DFT results

polar Pca2₁ phase of ZrO2 with 6.25 cat.% La and 3.12 cat.% Mo, zero stress, single Zr29La2MoO64 SQS, single domain, axis 1 ∥ long axis, axis 3 ∥ P (fluorite reference) by DFT (LDA) (remark: not checked against measurements) -> piezoelectric strain constant d33 -4.5 pm/V, piezoelectric strain constant d31 -2.0 pm/V, piezoelectric strain constant d32 -2.4 pm/V, piezoelectric strain constant d15 -2.3 pm/V, piezoelectric strain constant d24 10.4 pm/V, thin-film piezoelectric coefficient d33,f along c, substrate-clamped -6.10 pm/V
polar orthorhombic (Pca21) HfO2 with Y on 12.5% of the cation sites and Nb on 12.5% of the cation sites, stress-free, one quasi-random Hf24Y4Nb4O64 cell, single domain, axis 1 the long one and 3 along the polarization as counted from fluorite by DFT-HSE06 (remark: not checked against measurements) -> piezoelectric strain constant d33 -2.2 pm/V, piezoelectric strain constant d31 -8.5 pm/V, piezoelectric strain constant d32 -1.8 pm/V, piezoelectric strain constant d15 -6.0 pm/V, piezoelectric strain constant d24 7.2 pm/V, thin-film piezoelectric coefficient d33,f along c, substrate-clamped -4.44 pm/V
polar orthorhombic (Pca21) HfO2 with Al on 6.25% of the cation sites and Ta on 6.25% of the cation sites, stress-free, one quasi-random Hf28Al2Ta2O64 cell, single domain, axis 1 the long one and 3 along the polarization as counted from fluorite by DFT-PBEsol (remark: not checked against measurements) -> piezoelectric strain constant d33 -2.0 pm/V, piezoelectric strain constant d31 -5.5 pm/V, piezoelectric strain constant d32 -1.6 pm/V, piezoelectric strain constant d15 -4.9 pm/V, piezoelectric strain constant d24 8.5 pm/V, thin-film piezoelectric coefficient d33,f along c, substrate-clamped -3.90 pm/V
polar orthorhombic (Pca21) HfO2 with Ni on 9.38% of the cation sites and compensating vacancies on 4.69% of the O sites, stress-free, one quasi-random Hf29Ni3O61 cell, single domain, axis 1 the long one and 3 along the polarization as counted from fluorite by DFT-HSE06 (remark: not checked against measurements) -> piezoelectric strain constant d33 -1.2 pm/V, piezoelectric strain constant d31 -1.1 pm/V, piezoelectric strain constant d32 -1.1 pm/V, piezoelectric strain constant d15 0.1 pm/V, piezoelectric strain constant d24 14.4 pm/V, thin-film piezoelectric coefficient d33,f along c, substrate-clamped -1.96 pm/V
polar Pca2₁ phase of HfO2 with 12.5 cat.% La and 12.5 cat.% Ta, zero stress, single Hf24La4Ta4O64 SQS, single domain, axis 1 ∥ long axis, axis 3 ∥ P (fluorite reference) by r2SCAN+rVV10 (remark: not checked against measurements; the polar phase is strongly distorted; uncertain, as one strain is very soft) -> piezoelectric strain constant d33 -9.0 pm/V, piezoelectric strain constant d31 -11.7 pm/V, piezoelectric strain constant d32 0.0 pm/V, piezoelectric strain constant d15 -15.3 pm/V, piezoelectric strain constant d24 9.0 pm/V
wurtzite-structure Al0.67Sc0.33N containing 8.33 at.% calcium and 8.33 at.% hafnium relative to total cations, zero pressure, one Al24Sc16Hf4Ca4N48 SQS, single-domain state by r2SCAN+rVV10 (remark: this method missed its lab check; uncertain, as one strain is very soft; functionals disagree widely) -> piezoelectric strain constant d33 57.0 pm/V
wurtzite-structure AlN containing 16.7 at.% zinc and 16.7 at.% titanium relative to total cations, zero pressure, one Al32Zn8Ti8N48 SQS, single-domain state by DFT-HSE06 (remark: the same calculation in r2SCAN+rVV10 missed its lab check) -> piezoelectric strain constant d33 7.8 pm/V, piezoelectric strain constant d31 -3.0 pm/V, piezoelectric strain constant d15 -2.2 pm/V, thin-film piezoelectric coefficient d33,f along c, substrate-clamped 5.30 pm/V
wurtzite-structure AlN containing 25 at.% beryllium and 25 at.% germanium relative to total cations, zero pressure, one Al24Be12Ge12N48 SQS, single-domain state by DFT-r2SCAN (remark: the same calculation in r2SCAN+rVV10 missed its lab check) -> piezoelectric strain constant d33 2.7 pm/V, piezoelectric strain constant d31 -1.1 pm/V, piezoelectric strain constant d15 -1.3 pm/V, thin-film piezoelectric coefficient d33,f along c, substrate-clamped 2.23 pm/V
wurtzite AlN with Mg on 12.5% of the cation sites and Mo on 4.17% of the cation sites, stress-free, one quasi-random Al40Mg6Mo2N48 cell, single domain by DFT-PBEsol (remark: the same calculation in r2SCAN+rVV10 missed its lab check) -> piezoelectric strain constant d33 10.5 pm/V, piezoelectric strain constant d31 -3.9 pm/V, piezoelectric strain constant d15 -3.0 pm/V, thin-film piezoelectric coefficient d33,f along c, substrate-clamped 7.36 pm/V
polar orthorhombic (Pca21) HfO2 with Si on 6.25% of the cation sites, with the dopants filling adjacent cation planes in turn, normal to the polar phase's c axis, stress-free, Hf30Si2O64 cell, single domain, axis 1 the long one and 3 along the polarization as counted from fluorite by DFT-r2SCAN (remark: not checked against measurements; uncertain, as one strain is very soft) -> piezoelectric strain constant d33 -1.7 pm/V, piezoelectric strain constant d31 -7.4 pm/V, piezoelectric strain constant d32 -0.6 pm/V, piezoelectric strain constant d15 -9.2 pm/V, piezoelectric strain constant d24 5.8 pm/V
wurtzite AlN with Ca on 8.33% of the cation sites and Sn on 8.33% of the cation sites, stress-free, one quasi-random Al40Ca4Sn4N48 cell, single domain by DFT-PBEsol (remark: the same calculation in r2SCAN+rVV10 missed its lab check) -> piezoelectric strain constant d33 7.9 pm/V, piezoelectric strain constant d31 -3.4 pm/V, piezoelectric strain constant d15 -4.5 pm/V, thin-film piezoelectric coefficient d33,f along c, substrate-clamped 5.39 pm/V
polar orthorhombic ZrO2 (space group Pca2_1) with 6.25% of the cations replaced by Ta and 3.12% of the anions replaced by N, zero stress, single Zr30Ta2O62N2 SQS, single domain, axis 1 ∥ long axis, axis 3 ∥ P (fluorite reference) by DFT-HSE06 (remark: not checked against measurements) -> piezoelectric strain constant d33 -1.4 pm/V, piezoelectric strain constant d31 -5.5 pm/V, piezoelectric strain constant d32 -2.6 pm/V, piezoelectric strain constant d15 -5.0 pm/V, piezoelectric strain constant d24 7.7 pm/V, thin-film piezoelectric coefficient d33,f along c, substrate-clamped -3.53 pm/V
polar orthorhombic (Pca21) ZrO2 with N on 1.56% of the anion sites and F on 1.56% of the anion sites, mechanically free, Zr32O62NF cell, monodomain, long axis as 1, polarization as 3, sign of P taken from the fluorite reference by DFT (LDA) (remark: not checked against measurements) -> piezoelectric strain constant d33 -3.0 pm/V, piezoelectric strain constant d31 -0.7 pm/V, piezoelectric strain constant d32 -2.8 pm/V, piezoelectric strain constant d15 -2.0 pm/V, piezoelectric strain constant d24 8.7 pm/V, thin-film piezoelectric coefficient d33,f along c, substrate-clamped -4.23 pm/V
polar orthorhombic (Pca21) HfO2 with Zr on 25% of the cation sites, zero stress, single Hf24Zr8O64 SQS, single domain, axis 1 ∥ long axis, axis 3 ∥ P (fluorite reference) by DFT-PBEsol (remark: not checked against measurements) -> piezoelectric strain constant d33 -2.1 pm/V, piezoelectric strain constant d31 -2.5 pm/V, piezoelectric strain constant d32 -2.1 pm/V, piezoelectric strain constant d15 -2.6 pm/V, piezoelectric strain constant d24 7.9 pm/V, thin-film piezoelectric coefficient d33,f along c, substrate-clamped -3.62 pm/V
wurtzite-structure AlN containing 25 at.% calcium and 25 at.% titanium relative to total cations, zero pressure, one Al24Ca12Ti12N48 SQS, single-domain state by DFT-HSE06 (remark: the same calculation in r2SCAN+rVV10 missed its lab check) -> piezoelectric strain constant d33 15.7 pm/V, piezoelectric strain constant d31 -6.0 pm/V, piezoelectric strain constant d15 -3.2 pm/V, thin-film piezoelectric coefficient d33,f along c, substrate-clamped 8.77 pm/V
polar orthorhombic (Pca21) ZrO2 with Pb on 3.12% of the cation sites and compensating vacancies on 1.56% of the O sites, zero stress, single Zr31PbO63 SQS, single domain, axis 1 ∥ long axis, axis 3 ∥ P (fluorite reference) by r2SCAN+rVV10 (remark: not checked against measurements) -> piezoelectric strain constant d33 -2.3 pm/V, piezoelectric strain constant d31 -2.5 pm/V, piezoelectric strain constant d32 -4.0 pm/V, piezoelectric strain constant d15 -3.0 pm/V, piezoelectric strain constant d24 8.4 pm/V, thin-film piezoelectric coefficient d33,f along c, substrate-clamped -4.37 pm/V
wurtzite AlN co-doped with 4.17% C and 4.17% O on the anion sublattice, variable-cell relaxation to zero stress, Al48C2N44O2 supercell, single-domain state by DFT (LDA) (remark: the same calculation in r2SCAN+rVV10 missed its lab check) -> piezoelectric strain constant d33 6.7 pm/V, piezoelectric strain constant d31 -2.7 pm/V, piezoelectric strain constant d15 -3.1 pm/V, thin-film piezoelectric coefficient d33,f along c, substrate-clamped 4.98 pm/V
charge-compensated Y/Gd co-doped polar orthorhombic Hf0.5Zr0.5O2 (Pca2_1) with Y on 3.12% and Gd on 3.12% of cation sites and vacancies on 1.56% of O sites, zero stress, single Hf15Zr15YGdO63 SQS, single domain, axis 1 ∥ long axis, axis 3 ∥ P (fluorite reference) by DFT-HSE06 (remark: not checked against measurements) -> piezoelectric strain constant d33 -1.6 pm/V, piezoelectric strain constant d31 -3.4 pm/V, piezoelectric strain constant d32 -2.2 pm/V, piezoelectric strain constant d15 -3.6 pm/V, piezoelectric strain constant d24 6.3 pm/V, thin-film piezoelectric coefficient d33,f along c, substrate-clamped -3.23 pm/V
Al0.75Sc0.25N (wurtzite), B content 8.33% of cation sites, zero pressure, one Al32Sc12B4N48 SQS, single-domain state by r2SCAN+rVV10 (remark: this method missed its lab check) -> piezoelectric strain constant d33 14.6 pm/V, piezoelectric strain constant d31 -5.4 pm/V, piezoelectric strain constant d15 -2.6 pm/V, thin-film piezoelectric coefficient d33,f along c, substrate-clamped 9.18 pm/V
wurtzite-structure GaN containing 12.5 at.% zinc and 4.17 at.% tungsten relative to total cations, zero pressure, one Ga40Zn6W2N48 SQS, single-domain state by DFT (LDA) (remark: the same calculation in r2SCAN+rVV10 missed its lab check) -> piezoelectric strain constant d33 3.4 pm/V, piezoelectric strain constant d31 -1.7 pm/V, piezoelectric strain constant d15 -3.2 pm/V, thin-film piezoelectric coefficient d33,f along c, substrate-clamped 2.43 pm/V
wurtzite-structure AlN containing 4.17 at.% zinc and 4.17 at.% zirconium relative to total cations, zero pressure, one Al44Zn2Zr2N48 SQS, single-domain state by DFT-HSE06 (remark: the same calculation in r2SCAN+rVV10 missed its lab check) -> piezoelectric strain constant d33 6.6 pm/V, piezoelectric strain constant d31 -2.6 pm/V, piezoelectric strain constant d15 -2.8 pm/V, thin-film piezoelectric coefficient d33,f along c, substrate-clamped 4.85 pm/V
polar orthorhombic (Pca21) ZrO2 with Al on 12.5% of the cation sites, Ti on 6.25% of the cation sites and compensating vacancies on 3.12% of the O sites, stress-free, one quasi-random Zr26Al4Ti2O62 cell, single domain, axis 1 the long one and 3 along the polarization as counted from fluorite by DFT-r2SCAN (remark: not checked against measurements; uncertain, as one strain is very soft) -> piezoelectric strain constant d33 -4.7 pm/V, piezoelectric strain constant d31 -5.9 pm/V, piezoelectric strain constant d32 -0.8 pm/V, piezoelectric strain constant d15 -8.8 pm/V, piezoelectric strain constant d24 5.1 pm/V
charge-compensated Gd/Ce co-doped polar orthorhombic Hf0.5Zr0.5O2 (Pca2_1) with Gd on 12.5% and Ce on 6.25% of cation sites and vacancies on 3.12% of O sites, zero stress, single Hf13Zr13Gd4Ce2O62 SQS, single domain, axis 1 ∥ long axis, axis 3 ∥ P (fluorite reference) by r2SCAN+rVV10 (remark: not checked against measurements; the polar phase is strongly distorted; a more distorted form of the stress-free polar phase is lower; functionals disagree widely) -> piezoelectric strain constant d33 -6.4 pm/V, thin-film piezoelectric coefficient d33,f along c, substrate-clamped -2.95 pm/V
polar orthorhombic (Pca21) HfO2 with Nb on 3.12% of the cation sites and N on 1.56% of the anion sites, stress-free, one quasi-random Hf31NbO63N cell, single domain, axis 1 the long one and 3 along the polarization as counted from fluorite by DFT-HSE06 (remark: not checked against measurements) -> piezoelectric strain constant d33 -1.5 pm/V, piezoelectric strain constant d31 -4.5 pm/V, piezoelectric strain constant d32 -1.7 pm/V, piezoelectric strain constant d15 -3.9 pm/V, piezoelectric strain constant d24 5.9 pm/V, thin-film piezoelectric coefficient d33,f along c, substrate-clamped -3.14 pm/V